Computed values

crystal & symmetry & case & theory & remark & result \\
\hline
amorphous In-Ga oxide (In:Ga = 3:1) & - & In atom (bonded to 6 O; 3.69 Å from the defect) at interstitial H (charge -1; as H on metal; nearest metals In at 1.8 Å, In at 1.9 Å, In at 2.9 Å, In at 3.2 Å and In at 3.3 Å) & LAK on r2SCAN geometries & such values missed their lab check, which had only other elements; a learned potential made the glass; usually not the lowest form at this charge & quadrupole coupling C_Q of ¹¹⁵In -234 MHz \\
vapor-phase conversion of Rh(CH$_{2}$CHCH$_{2}$)(CO)$_{2}$ into RhH(CH$_{2}$CHCH$_{2}$)F(CO)$_{2}$ via HF oxidative addition & - & - & transition-state theory with Eckart tunneling on ωB97M-V//ωB97X-D3(BJ) & this method missed its lab check on rates; may be far slower at low pressure & log10 of the reaction probability per collision (100 °C, high-pressure limit) -25.2; log10 of the reaction probability per collision (200 °C, high-pressure limit) -20.7; log10 of the reaction probability per collision (300 °C, high-pressure limit) -17.7; log10 of the reaction probability per collision (400 °C, high-pressure limit) -15.6 \\
LaF$_{3}$ (0001) & - & ligand transfer F* + Ga(CH3)3 → CH3* + GaF(CH3)2, which hands CH3 to a top La atom (originally bonded to 9 F), 1.33 nm² cell & ωB97M-V//r2SCAN+rVV10 & r2SCAN+rVV10 missed its lab check on barriers; a higher saddle may lie on the way; a lower path may exist & activation barrier (from the adsorbed state) 1.81 eV; transition-state energy (relative to the separated reactants) 0.74 eV; reverse barrier (from the adsorbed products) 0.10 eV \\
zinc-blende ZnSe & F-43m & Ge on Zn's site, charge 0, atom: Zn with 4 Se at 2.44 to 2.45 Å, 4.1 Å from the defect & r2SCAN ΔSCF & such values missed their lab check, which had only other elements & core-level Zn 2p binding-energy shift (relative to the perfect crystal) -0.02 eV; initial-state part of the Zn 2p shift (relative to the perfect crystal) 0.01 eV; final-state (screening) part of the Zn 2p shift (relative to the perfect crystal) -0.03 eV \\
α-AlF$_{3}$(01$\bar{1}$2) carrying one AlF$_{3}$ adspecies & - & reaction Al(THF)* + THF(g) → Al(THF)2* at the added Al atom (originally bonded to 5 F), 1.92 nm² cell & HSE06-D3(BJ)//r2SCAN+rVV10 & not checked against measurements; a state may be metastable & reaction energy of the ligand's uptake -1.59 eV \\
NbAl$_{3}$ & I4/mmm & substitutional Rh impurity at the Al site (Rh$_{\mathrm{Al}}$), the lowest of the inequivalent sites & r2SCAN & not checked against measurements & solution energy (against bulk Rh and bulk Al) 0.18 eV \\
vitreous As$_{2}$Se$_{3}$ & - & reaction As-Se + NH3 → As-NH2 + H-Se of one molecule with one As-Se bond, at one 2.5 Å bond picked as typical, with the attacked As bonded to 3 Se, and the leaving Se to 2 As at an angle of 88° to the bond & PBE0-D3(BJ) on r2SCAN+rVV10 geometries & a learned potential made the glass; the attacked bond doesn't fully break & theoretical gap of the cell at Γ (at the transition state) 2.55 eV; theoretical gap of the cell at Γ (in the product) 2.59 eV \\
wet chemical oxidation of the Si-Si bond of Si(SiH$_{3}$)F$_{2}$-SiH$_{3}$ (Si cluster model) with aqueous H$_{2}$O$_{2}$ & - & 2 further explicit waters, etchant at 1 mol/L, multistep oxidation & r2SCAN-D4/SMD//B3LYP-D4 & this method missed its lab check & Gibbs energy barrier at 25 °C (largest rise from the reactants or any minimum reached first) 40.6 kJ/mol; log10 of the Eyring rate per bond in s⁻¹ (25 °C, 1 mol/L of etchant) 5.7 \\
In-Ga-O in the amorphous phase (In:Ga at. ratio 2:1) & - & Ga atom (neighbours O at 1.80, 1.88 and 1.90 Å; H at 1.73 Å; nearest metal In at 3.21 Å; 1.73 Å from the defect) at an O vacancy holding one H (charge +1; as H on metal; the missing O was bonded to 2 In and 1 Ga; nearest metals Ga at 1.9 Å, In at 2.1 Å, In at 2.2 Å, In at 3.4 Å and In at 3.6 Å) & LAK ΔSCF on r2SCAN geometries & not checked against measurements; a learned potential made the glass; without the cell's charged background, about 0.2 eV higher per unit of positive charge & core-level Ga 2p binding-energy shift (relative to its element's mean in the defect-free film) 0.48 eV \\
bixbyite In2O3 & Ia-3 & N on O's site, charge +2, spin 1/2, about C1 symmetry, nucleus: N with 1 O at 1.39 Å and 3 In at 2.29 to 2.32 Å, part of the defect and with the most spin & HSE06 & - & isotropic ¹⁴N hyperfine coupling a 26.5 MHz; axial ¹⁴N hyperfine coupling b (A∥ = a + 2b) 33.5 MHz; quadrupole coupling eQVzz/h of ¹⁴N -6.56 MHz; field-gradient asymmetry η 0.52; net spin on the atom (in its Voronoi cell) 0.645 electrons; net s spin on the atom (in its PAW sphere) 0.017 electrons \\
Si–C bond cleavage by aqueous OH⁻ in the low-k organosilicate cluster model Si(CH$_{3}$)(OH)$_{2}$-CH$_{3}$ & - & 3 further explicit waters, etchant at 1 mol/L, associative path & ωB97M-V/SMD//B3LYP-D4 & this method missed its lab check; B3LYP-D4 and ωB97M-V disagree, so the saddle may be misplaced & Gibbs energy barrier at 25 °C (largest rise from the reactants or any minimum reached first) 132.8 kJ/mol; log10 of the Eyring rate per bond in s⁻¹ (25 °C, 1 mol/L of etchant) -10.5; log10 of the second-order Eyring rate constant per bond in L mol⁻¹ s⁻¹ (25 °C, dilute limit) -10.5 \\
clean (10$\bar{1}$0)-oriented GaN surface & - & reaction Mg(C5H5)2(g) → MgC5H5* + C5H5* (dissociative adsorption; MgC5H5 goes to the N atom and C5H5 to the Ga atom) at two top atoms that face each other across a trough (bare Ga and bare N), 1.32 nm² cell & transition-state theory on rev-vdW-DF2//r2SCAN+rVV10 & r2SCAN+rVV10 missed its lab check on barriers; a higher saddle may lie on the way; a lower path may exist; crowded by its periodic images; the saddle covers only a later part of the step & log10 of the rate constant of crossing the barrier in s⁻¹ (from the start of the path, 700 °C) 10.9; log10 of the rate constant of crossing the barrier in s⁻¹ (from the start of the path, 900 °C) 11.3; log10 of the rate constant of crossing the barrier in s⁻¹ (from the start of the path, 1100 °C) 11.5 \\
gas-phase electron-impact dissociative ionization of CoCl$_{2}$·THF to CoCl$_{2}$⁺ + neutral THF, with 2 electrons outgoing & - & thf: tetrahydrofuran & ωB97M-V//ωB97X-D3(BJ) & not checked against measurements & thermochemical threshold energy at 0 K 11.83 eV \\
alpha-Al$_{2}$O$_{3}$ & - & substitutional Sn impurity at the Al site (Sn$_{\mathrm{Al}}$), net spin 0 μB at charge +1 and 1 μB at charge 0 & HISS & one charge is never the lowest (negative U); such values missed their lab check & relaxation energy (charge +1, from the geometry of charge 0) 1.97 eV; Huang Rhys factor (charge +1, from the geometry of charge 0) 38; effective phonon energy (charge +1, along the +1/0 configuration coordinate) 46 meV; relaxation energy (charge 0, from the geometry of charge +1) 2.01 eV; Huang Rhys factor (charge 0, from the geometry of charge +1) 39; effective phonon energy (charge 0, along the +1/0 configuration coordinate) 46 meV \\
free-standing ZrO$_{2}$ slab (parent phase: monoclinic P21/c, orientation: ($\bar{1}$11), cation layers: 6) & - & bare, doped with 2 La for Zr and 1 O vacancy per 44 Å² cell, dopants in the middle layers & r2SCAN+rVV10 & not checked against measurements & mean change on doping in the bond vectors of cation layer 1 (counted from the surface, mean of both faces) 0.09 Å; mean change on doping in the bond vectors of cation layer 2 (counted from the surface, mean of both faces) 0.12 Å; mean change on doping in the bond vectors of cation layer 3 (counted from the surface, mean of both faces) 0.44 Å \\
Bi_2 cluster on 1L-MoTe$_{2}$ & - & unreacted with the surface & PBEsol & the same calculation in r2SCAN+rVV10 missed its lab check & energy of the heaped or upright form less the flat-lying form 0.10 eV \\
GeH$_{2}$(OH)-GeH$_{3}$ as a germanium cluster model, Ge-Ge bond oxidized by H$_{2}$O$_{2}$(aq) with HF(aq) & - & 3 further explicit waters, etchant at 1 mol/L, its parts already together, multistep oxidation & r2SCAN-D4/SMD//B3LYP-D4 & this method missed its lab check & Gibbs energy of the reactant complex relative to the separated reactants (25 °C) 12.5 kJ/mol; Gibbs energy of the intermediate relative to the separated reactants (adduct, 25 °C) 23.9 kJ/mol; Gibbs energy of the second transition state relative to the separated reactants (Ge-F forms, Ge-O forms, Ge-Ge breaks, O-O breaks and H transfer, 25 °C) 74.1 kJ/mol; Gibbs energy of the product complex relative to the separated reactants (25 °C) -363.1 kJ/mol \\
wurtzite AlN & - & substitutional Zn impurity at the Al site adjacent to a substitutional Mg impurity at the Al site (Zn$_{\mathrm{Al}}$–Mg$_{\mathrm{Al}}$), charge +1, spin 3/2, about C1 symmetry, nucleus: Al with 4 N at 1.87 to 1.91 Å, 1.91 Å from the atom with the most spin, mean of 2 alike & r2SCAN on HSE06 geometries & the ground state is unsure & quadrupole coupling eQVzz/h of ²⁷Al 4.78 MHz; net spin on the atom (in its Voronoi cell) -0.004 electrons \\
InSb:N (F-43m, N_N = 4.5×10²⁰ cm⁻³, 3.12% of Sb sites) & - & periodic array of neutral dopants, at the undoped r2SCAN+rVV10 lattice, no spin-orbit coupling & r2SCAN & the same calculation in HSE06 missed its lab check; the doped cell's gap is inverted; the doped cell is a semimetal & theoretical change in the band gap on doping (between the host-like band edges) -0.512 eV \\
Al(CH$_{3}$)$_{2}$ClI* dissociating to Al(CH$_{3}$)ClI* + CH$_{3}$* on Al/Cu-terminated η2 CuAl(001) in the b < c < a axis convention & - & - & r2SCAN+rVV10//rev-vdW-DF2 & the same calculation in rev-vdW-DF2 missed its lab check & activation barrier from the adsorbed reactant 0.90 eV \\
bare β-Ga2O3(010) & - & ordered monolayer of the thiol C10H5F17S (R-SH → RS* + H*, R = 1H,1H,2H,2H-perfluorodecyl, H* on a surface anion), 2.91 molecules per nm², 2 per cell & BEEF-vdW on rev-vdW-DF2 geometries & this kind of calculation missed its lab check; such changes were mostly too negative & change in work function on coating (the step in the vacuum level, with no band bending) 0.04 eV \\
amorphous Ga-Zn oxide (Ga:Zn = 2:1) & - & O atom (bonded to 3 Ga; 3.00 Å from the defect) at an O vacancy holding one H (charge +1; as H on metal; the missing O was bonded to 2 Ga and 1 Zn; nearest metals Ga at 1.7 Å, Zn at 1.8 Å, Ga at 3.0 Å, Zn at 3.3 Å and Ga at 3.5 Å) & LAK on r2SCAN geometries & such values missed their lab check; a learned potential made the glass & quadrupole coupling C_Q of ¹⁷O 4.05 MHz \\
In_P point defect near the Al$_{2}$O$_{3}$/In-terminated InP(001) heterointerface & - & 7.8 Å into the InP from interface 2, the lower cation-terminated (001) face of InP against Al2O3, at a site bonded to 4 In & TASK & one site in one model; includes a wider rearrangement of the stack; the same calculation in HSE06 missed its lab check & effective correlation energy U (charge +2) 0.36 eV \\
surface reaction Al(C$_{2}$H$_{5}$)$_{3}$Cl(ads) + NiCl(ads) → Al(C$_{2}$H$_{5}$)$_{2}$Cl(ads) + Ni(C$_{2}$H$_{5}$)Cl(ads) on Al-terminated Ni$_{2}$Al$_{3}$(10$\bar{1}$1) & - & - & harmonic transition-state theory on RPBE//rev-vdW-DF2 & - & log10 of the forward rate constant in s⁻¹ (200 °C, per site at unit coverages) -2.5; log10 of the forward rate constant in s⁻¹ (300 °C, per site at unit coverages) 0.1; log10 of the forward rate constant in s⁻¹ (400 °C, per site at unit coverages) 1.8; log10 of the backward rate constant in s⁻¹ (300 °C, per site at unit coverages) -3.5 \\
orthorhombic Pca2₁ ZrO$_{2}$ & - & (101) film at -3% biaxial strain, uniform polarization reversal with the polar and spacer layers swapping roles & PBEsol & the same calculation in r2SCAN+rVV10 missed its lab check; real films switch at far lower fields & intrinsic coercive field from the path's steepest slope (forward) 8.8 MV/cm; intrinsic coercive field from the path's steepest slope (backward) 8.9 MV/cm \\
amorphous In-Zn oxide (In:Zn = 1:5) & - & O atom (bonded to 4 Zn; 3.22 Å from the defect) at an O vacancy holding one H (charge +1; as H on metal; the missing O was bonded to 4 Zn; nearest metals Zn at 1.9 Å, Zn at 2.0 Å, Zn at 2.1 Å, Zn at 2.1 Å and Zn at 3.5 Å) & HSE06 on r2SCAN geometries & such values missed their lab check; a learned potential made the glass & quadrupole coupling C_Q of ¹⁷O 1.39 MHz \\
TiAlN2 & I41/amd & Os migration by the vacancy mechanism, an ordered alloy, on N's site, paired with a vacancy of N & r2SCAN & - & Bader charge of Os (at the transition state) -2.18 e; magnetic moment of Os (at the transition state) 0.01 μB; relaxation volume (at the transition state) 23.6 Å³; shortest Os-N distance (at the transition state) 2.01 Å; shortest Os-Ti distance (at the transition state) 2.23 Å; shortest Os-Al distance (at the transition state) 2.23 Å \\
the reaction SiCl4* → SiCl3* + Cl* on Si-terminated IrSi(011) (axes b < a < c) precovered with 10.2 P per nm² & - & 1.57 nm² cell & r2SCAN+rVV10//rev-vdW-DF2 & the same calculation in rev-vdW-DF2 missed its lab check on clean surfaces' barriers; the surface itself rearranges; the layer rearranges into a higher form than its reference, and a lower one may exist; an adsorbed state may be short-lived; DFT didn't follow the whole path & reverse activation barrier from the separately adsorbed products 0.50 eV \\
NH$_{2}$* + O* → NH* + OH* step on the (0001) surface of Ti$_{5}$Si$_{3}$ with mixed Si/Ti termination & - & - & optB88-vdW//rev-vdW-DF2 & the same calculation in rev-vdW-DF2 missed its lab check; the program warned about an electronic state; an adsorbed atom has sunk below the surface; a much lower path may exist & activation barrier from the separately adsorbed reactants 2.66 eV \\
hydrogen-terminated Si(001)-2×1 surface & - & reaction Ga(CH3)3(g) + H* → Ga(CH3)2* + CH4(g) (exchange with a surface group; the two bonds swap partners) at a surface Ge atom next to Ge, 2.36 nm² cell & transition-state theory on HSE06-D3(BJ)//r2SCAN+rVV10 with a CCSD(T) cluster correction & not checked against measurements & log10 of the rate of crossing the barrier in s⁻¹ (from the gas at 1 Torr, per free site, 400 °C) -3.8; log10 of the rate of crossing the barrier in s⁻¹ (from the gas at 1 Torr, per free site, 600 °C) -2.6; log10 of the rate of crossing the barrier in s⁻¹ (from the gas at 1 Torr, per free site, 800 °C) -1.8; log10 of the rate of crossing the barrier in s⁻¹ (from the gas at 1 Torr, per free site, 1000 °C) -1.2; log10 of the rate constant of crossing the barrier in s⁻¹ (from the adsorbed state, 400 °C) 3.7; log10 of the rate constant of crossing the barrier in s⁻¹ (from the adsorbed state, 600 °C) 5.5 \\
In-Zn-O in the amorphous phase (In:Zn at. ratio 5:1) & - & O atom (bonded to 2 In and 1 Zn; 3.86 Å from the defect) at an O vacancy (charge +2; the missing O was bonded to 3 In; nearest metals In at 1.9 Å, In at 2.0 Å, In at 2.2 Å, In at 3.7 Å and In at 3.9 Å) & r2SCAN & not checked against measurements; a learned potential made the glass; without the cell's charged background, about 0.2 eV higher per unit of positive charge; with the core hole its sign may differ & initial-state O 1s binding-energy shift (relative to its element's mean in the defect-free film) -0.09 eV; initial-state O 1s binding-energy shift (relative to the same atom without the defect) 0.20 eV \\
bare Ge(111), with adatoms and rest atoms (2×2) & - & etch step SF4(g) → F (on 1 Ge) + SF3 (on 1 Ge) (SF4 breaking its S-F bond), 1.66 nm² cell & r2SCAN+rVV10 & - & zero-point correction to the activation barrier (from the adsorbed state) -0.02 eV; zero-point correction to the transition-state energy (relative to the separated reactants) -0.02 eV; zero-point correction to the adsorption energy before reaction 0 eV; zero-point correction to the reaction energy (from the separated reactants to the product) -0.03 eV \\